First-principles data

Hf2CoNiSi2Ge2 (space group Pm) was studied in LDA (remark: doubtful: it includes the strain energy of another functional's geometry), where its energy of mixing ΔE_mix (reference states: Hf2CoNiSi4 and Hf2CoNiGe4, both in space group Pm) equals 14.34 meV/atom.